Simulation summary

TlLiCd3O4 (space group #8) / DFT (PBEsol) (remark: doubtful) / mean high-frequency relative permittivity 6.617 / polarization-averaged long-wavelength refractive index 2.572
ordered Ba0.25Sr0.75C2 (space group #5) / r²SCAN+D3(BJ)-ATM / mean high-frequency relative permittivity 3.371 / polarization-averaged long-wavelength refractive index 1.836
KNa2As (space group #71) / r2SCAN meta-GGA (remark: doubtful) / mean high-frequency relative permittivity 6.464 / polarization-averaged long-wavelength refractive index 2.542
CsSrInBr6 (space group #149) / DFT (PBEsol) / mean high-frequency relative permittivity 2.901 / polarization-averaged long-wavelength refractive index 1.703 / ne − no -0.091
LaScInN3 (space group P2/m) / DFT (PBEsol) (remark: doubtful) / mean high-frequency relative permittivity 11.05 / polarization-averaged long-wavelength refractive index 3.324
ordered Mg0.4Zn0.6O (space group #44) / r²SCAN+D3(BJ)-ATM / mean high-frequency relative permittivity 3.611 / polarization-averaged long-wavelength refractive index 1.900
ordered Na2CdSTe0.5Se0.5 (space group #8) / DFT (PBEsol) (remark: doubtful) / mean high-frequency relative permittivity 5.976 / polarization-averaged long-wavelength refractive index 2.445
NaCd2GaSe2S2 (space group #42) / N12 / mean high-frequency relative permittivity 5.633 / polarization-averaged long-wavelength refractive index 2.373